Calculated properties

In the lab, GeS (alpha-SnS type, Pnma) shows a bulk modulus of 40.7 GPa. r2SCAN+rVV10 predicts that germanium monosulfide (GeS) (Cmcm) has a bulk modulus of 29 GPa.
DFT (r2SCAN) gives WAl$_5$GaBa$_4$O$_{16}$ (I$\bar{4}$m2) a net moment of 0.00 μB/atom.